DFT results

## Ag2ZnGeS4 (space group I-42m)
r2SCAN+rVV10 results
shear modulus: 20 GPa
Young's modulus: 54 GPa

## Ba9Sc2Si6O24 (space group R-3)
r²SCAN results
bulk modulus: 90 GPa

## NiAs-type MnSb (space group P63/mmc)
r²SCAN results
energy of formation: -0.23 eV/atom
measured: formation enthalpy = -27.2 kJ/mol (hexagonal, 298 K)

## Na5P3O10 (space group C2/c)
DD-r2SCANH results
calculated band gap: 9.60 eV

## La2GaN (space group Cmcm)
r²SCAN results
net moment: 0.00 μB/atom

## (0001) MnPd5 surface (space group P-62m)
RPBE results
remark: on the MnPd2 side of (0001), next to Mn and Pd
barrier to splitting adsorbed O2 in RPBE: 0.358 eV
energy of O2's fragments side by side in RPBE: -1.96 eV

## Y4Al2O9 (space group P21/c), Be on Al's site
the study of a defect (r2SCAN, against HSE06's band edges) results
defect's formation energy in mid-gap, under the growth that favours it: 0.17 eV

## Ce3Th4O14 (space group C2/m)
r²SCAN results
density: 8.80 g/cm³
energy above competing phases: 8 meV/atom
cohesive energy: 7.58 eV/atom

## Ca12Bi7AlGe12O48 (space group R-3)
r2SCANh results
net moment: 0.00 μB/atom

## (001) SrCu9Sn4 surface (space group I4/mcm)
r²SCAN results
adsorption energy of whole H2 in r2SCAN: -0.08 eV

## Ga4Cr2O9 (space group P-3c1)
r2SCAN+U results
density: 6.02 g/cm³

## Cd16RuSi15N32 (space group P1)
HSE results
calculated band gap: 1.54 eV